DFT results

We ran r2SCAN+rVV10 on a B atom (in BCl2; bonded to 2 Cl, and to F of the surface) of reacted BCl3 (split into BCl2F (with F from the slab, with no bond to the surface) and Cl (on Si)) on Si(111), with one F on each top Si atom (coverage 0.87 per nm²) (remark: an idealized termination; other products may be lower) and found that its B–Cl bond length is 1.74 Å, its B–F bond length to the surface is 1.31 Å and its vertical position with respect to the top non-H surface atom prior to adsorption is 2.7 Å.